Calculated properties

| formula | space group | system | method | calculated min. direct gap [eV] |
|---|---|---|---|---|
| Al$_2$BAs$_3$ | Imm2, #44 | shear strain of +1.5% between the [001] and [100] directions | DD-r2SCANH | 1.813 |